We ran GGA-PBEsol on Sb ad-cluster of 4 atoms on Ti(0001) (lowest-energy flat-lying configuration) (remark: the program warned about an electronic state; the slab's magnetism may be an artefact) and found that its shortest intracluster Sb–Sb distance is 3.15 angstrom, its shortest distance to a surface Ti atom is 2.62 angstrom, its net spin magnetisation of the cluster by Hirshfeld partitioning is 0.0 Bohr magnetons and its adhesion energy from a single-point free-cluster reference at the supported geometry (positive if bound) is 14.33 eV.